Calculated properties

SiO<sub>2</sub> (amorphous, 4.1 surface OH per nm²), N atom (in C6H20AlN3; bonded to H, 2 C and Al; donating an H bond to O) of reacted Al(NMe2)3 (turned into C6H20AlN3 (with H2 from the slab, on O)), coverage 0.69 × 10¹⁴ cm⁻² / r2SCAN ΔSCF on r2SCAN+rVV10 geometries (remark: its lab check passed, but had no case like this; one small patch, and a learned potential made the glass; the surface is metastable, as it has a lower form; other products may be lower) / N 1s BE (vs. E<sub>vac</sub> of the adsorbate-free surface, one-point calibration to experiment): 406.05 eV
amorphous InGaZnO<sub>4</sub> (a-InGaZnO<sub>4</sub>), In atom (bonded to 5 O; to 6 O without the defect; 3.30 Å from the defect) at interstitial H (charge -1; as H on metal; nearest metals In at 1.8 Å, In at 2.0 Å, Ga at 2.7 Å, Zn at 2.7 Å and Zn at 3.0 Å) / HSE06 on r2SCAN geometries (remark: such values missed their lab check, which had only other elements; a learned potential made the glass; usually not the lowest form at this charge; includes a lasting rearrangement of the glass) / quadrupole coupling constant C_Q of ¹¹⁵In: -230 MHz